At the r2SCAN+rVV10 level, a ferroelectric Pca2_1 ZrO2(001) film sandwiched between Mo(110) electrodes under short-circuit conditions (8 cation planes thick, bcc Mo strained to fit the film, abrupt single-domain model, polarization counted from cubic fluorite, with 1/2 O removed and 1/2 F added for each outermost cation at its top interface, polarized away from the top interface, planes counted from the interface that the polarization points away from) (remark: not checked against measurements) shows an average Bader charge of the cations in cation plane 7 of 2.67 e and an average Bader charge of the cations in cation plane 8 of 2.27 e.
At the ωB97M-V/SMD//B3LYP-D4 level, intermediate IM2 in the attack of HF on In(OH)2(H2O)-AsH2 (a molecular model of InAs) leading to In–As cleavage in water (6 further explicit waters, etchant at 1 mol/L, a path on which the metal first binds the new group; at this point: with the bond whole and a new group other than water on the metal) shows an In–As(leaving group) Wiberg bond index of 0.48, an intrinsic atomic orbital (IAO) charge on the In center of 1.46 e, an intrinsic atomic orbital (IAO) charge of the departing arsenic of 0.29 e and a Wiberg bond index of the newly formed In–F bond of 0.38.
According to r2SCAN+rVV10, CO2 adsorbed on bare Cu(100) (coverage 0.99 per nm², intact) has a deformation energy of the substrate of 0.00 eV, an E_def(adsorbate) of 0.00 eV, an interaction energy (E_int) of the distorted fragments, adsorbate and surface of -0.23 eV, a nonlocal correlation contribution to the adsorption energy (dispersion) of -0.14 eV, a change in zero-point energy upon adsorption of 0.00 eV and a highest-frequency harmonic mode of the adsorbate of 2385 1/cm.
In the lab, Ni (Fm-3m) shows a mean surface energy of 2.28 J/m² (solid-vapor surface). According to RPBE on rescaled PBEsol geometries, a (401)-oriented Ni surface (Fm-3m) (unreconstructed, vicinal to (100)) (remark: not checked against measurements) has a specific surface energy of 2.10 J m-2.
According to r2SCAN with a full core hole, an O atom (of a hydroxyl; neighbours Zn at 2.07 Å (which has 4 O), In at 2.12 Å (5 O); H at 0.974 Å; 0.97 Å from the defect) at interstitial H (charge +1; as a hydroxyl; nearest metals Zn at 2.4 Å, Zn at 2.5 Å, In at 2.6 Å, Ga at 2.6 Å and In at 2.7 Å) in amorphous indium gallium zinc oxide with an atomic ratio of In:Ga:Zn = 1:3:2 (1 eV broadening, energy scale calibrated to ZnO's measured peak) (remark: such values missed their lab check; a learned potential made the glass) has an O K-edge absorption onset at a cross section of 0.25 Mb of 533.40 eV, an O K-edge absorption centroid position in the 528–548 eV window of 538.88 eV, a photon energy of the 1st of 2 absorption maxima at the oxygen K edge of 536.6 eV and an energy of the 2nd of 2 peaks in the O K-edge XANES of 538.8 eV.
According to ωB97X-D3(BJ), gaseous Nb(iPr)F4 (name: tetrafluoro(isopropyl)niobium) has a Hirshfeld charge on Nb of 1.02 e, a Hirshfeld charge on the isopropyl group of -0.02 e, a lowest Hirshfeld (stockholder) charge at any one fluorine centre of -0.25 e and a highest Hirshfeld charge on any F atom of -0.24 e.
At the binary-encounter-Bethe (BEB) theory on G0W0 levels//ωB97X-D3(BJ) level, gaseous V(O)Me2 (name: dimethyloxovanadium) (remark: not checked against measurements) shows a total electron ionization cross section at 10 eV of 0.0538 Å², a total electron ionization cross section at 12 eV of 0.495 Å², a total electron ionization cross section at 15 eV of 1.82 Å², a total electron ionization cross section at 20 eV of 4.58 Å², a total electron ionization cross section at 30 eV of 8.34 Å² and a total electron ionization cross section at 50 eV of 11.4 Å².
According to r²SCAN, Ga segregant at the N-terminated Cu(111)/WC-type TaN(0001) coincidence interface (substituting for Cu 2.9 Å from the interface plane, one solute atom per 0.66 nm², matched at 4:3 surface cells, rotated by 30°, TaN strained by -0.6% and -0.6%) (remark: not checked against measurements; an idealized interface, with no sites tried inside the TaN) has an E_seg vs. substitutional solute in bulk Cu (E_seg < 0: segregation favored) of 0.02 eV.
According to LAK ΔSCF on r2SCAN geometries, a Zn atom (with a share of the trapped electrons; neighbours O at 1.97, 2.08 and 2.19 Å; nearest metal Ga at 2.56 Å; 1.3 Å from the defect) at an O vacancy (charge 0; the missing O was bonded to 1 Ga and 2 Zn; nearest metals Zn at 1.3 Å, Ga at 1.6 Å, Ga at 2.8 Å, Zn at 2.9 Å and Zn at 3.4 Å) in amorphous indium gallium zinc oxide with an atomic ratio of In:Ga:Zn = 1:3:6 (remark: not checked against measurements; a learned potential made the glass) has a ΔBE(Zn 2p) relative to the Zn mean in the defect-free film of 0.04 eV.
At the harmonic transition-state theory on rev-vdW-DF2 level, N2H4* → NH2NH* + H* on Mo(321) precovered with 3.0 (CH3)3CN/nm² (1.67 nm² cell) (remark: this method missed its lab check on clean surfaces' barriers; the layer has a lower arrangement that the search missed; the search may have missed a lower arrangement of the layer; any barrier to entering the layer is left out) shows a log₁₀ of the reaction probability per gas-surface collision at 300 °C, without blocking by the layer of 0.0.
According to HSE06 on r2SCAN geometries, a Zn atom (bonded to 3 O; to 4 O without the defect; 1.64 Å from the defect) at an O vacancy (charge 0; the missing O was bonded to 1 In, 1 Ga and 1 Zn; nearest metals Ga at 1.6 Å, Zn at 1.6 Å, In at 1.9 Å, Ga at 3.5 Å and Ga at 3.6 Å) in non-crystalline InGaZnO4 formed by cooling at 3 kelvin per picosecond (remark: such values missed their lab check; a learned potential made the glass) has a C_Q(⁶⁷Zn) of -11.1 MHz.
According to r²SCAN, the recoil ejection of WO from the surface of bare monoclinic WO3(001) (kick along the outward normal to the group WO as a whole, which has 5 W-O bonds to the surface and whose W lies 1.65 Å below the highest atom, 1.08 nm² cell at 0 K) has a mean tungsten-oxygen bond length to the surface before the kick of 2.02 angstrom, a W-O bond distance internal to the group, pre-kick of 1.69 angstrom, a pre-recoil total Bader charge of the fragment of 2.07 e, a q_Bader of the kicked W (before the kick) of 2.75 e and an average QTAIM charge of the O atoms directly bonded to it before the impulse of -0.96 e.